diiron arsenide in P4/nmm, #129; revPBE; magnetic moment: 1.07 μ_B/atom
VCrP2Se8 in C2, sheet, 2 layers; r2SCAN+rVV10; maximum atom-resolved spin moment: 2.912 μB
Ba1 Si4 Sr1 in P2/m, #10; GGA-PBEsol; DOS within ~0.4 eV of EF: 0.292 states/eV per atom
S4 Sn1 Ti1 in C2/m, #12; optB86b-vdW (remark: doubtful: it includes the strain energy of another functional's geometry); formation energy: -0.94 eV atom⁻¹
Al1 Ga3 P4 in P3m1, #156, neutral P monovacancy (V_P) (site 2 of 4), 32-atom cell, from the pure elements; SevenNet-l3i5 (machine-learned potential); formation energy E_f: 2.68 eV
FeB-type lanthanum monosilicide (010), 7.9 Å film; r²SCAN; electron work function: 2.78 eV
C1 Ge5 in P-1, #2, neutral Ge monovacancy (V_Ge) (site 4 of 5), 24-atom cell, Ge-rich; r²SCAN (remark: doubtful: it includes the strain energy of another functional's geometry); formation energy E_f: 2.26 eV
Pb2 Se3 Sn1 (100) in Immm, #71, 8.5 Å film; GGA-PBEsol; CBM depth below vacuum: 3.71 eV